{"formula": "C9H6O3W", "sg": "P21/m", "xc": "r2SCAN+rVV10", "electron density of states mass [m_e]": 2.3, "effective density of conduction states at 300 K [per cm³]": 8.5e+19, "distance to the next conduction band [eV]": 0.11, "hole mass [m_e]": 17, "hole density of states mass [m_e]": 14, "effective density of valence states at 300 K [per cm³]": 1.4e+21}
{"formula": "VMoF6", "sg": "Fm-3m", "xc": "r2SCAN+U", "electron density of states mass [m_e]": 2.2, "effective density of conduction states at 300 K [per cm³]": 8.3e+19, "distance to the next conduction band of its spin [eV]": 1.62, "distance to the conduction bottom of the other spin [eV]": 1.36, "hole mass [m_e]": 13, "hole density of states mass [m_e]": 13}